{"formula": "gaseous Mg(SiH3)Cl", "case": "name: chloro(silyl)magnesium", "xc": "PBE0-D3(BJ)//ωB97X-D3(BJ)", "remark": "not checked against measurements", "IP_vert [eV]": 9.56, "adiabatic ionization energy [eV]": 8.88, "EA (vertical) [eV]": 0.22, "adiabatic electron affinity (EA_a) [eV]": 0.94, "anion VDE [eV]": 1.56}